{"formula": "α-cristobalite SiO₂(101) with 4.9 single Si-OH groups per nm²", "case": "reaction O-H* + ZrCp(NMe2)3 → O-Zr(C5H5)(NMe2)2* + HNMe2 (first ligand exchange), 1.63 nm² cell", "xc": "RPBE//r2SCAN+rVV10", "remark": "r2SCAN+rVV10 missed its lab check on barriers; a barrierless path may exist; a higher saddle may lie on the way; the saddle covers only a later part of the step", "activation energy from the start of the reaction path [eV]": 0.51, "apparent barrier referenced to separated reactants [eV]": 0.62, "reverse activation barrier measured from the adsorbed final state [eV]": -0.13, "overall energy barrier including desorption (largest rise from any state to a later one) [eV]": 0.74}
{"formula": "amorphous InGaZnO4 (cooled at 3 K/ps)", "case": "Zn atom (bonded to 4 O; 3.94 Å from the defect) at an O vacancy holding one H (charge -1; as H on metal; the missing O was bonded to 2 In and 1 Ga; nearest metals Ga at 1.5 Å, In at 1.8 Å, In at 2.3 Å, Zn at 3.1 Å and Zn at 3.2 Å)", "xc": "LAK on r2SCAN geometries", "remark": "such values missed their lab check; a learned potential made the glass; it may ionize in a larger cell; metals trap two of the electrons, and in HSE06 such forms are almost never as stable as charge +1", "⁶⁷Zn quadrupole coupling C_Q (eQV_zz/h) [MHz]": 11.7}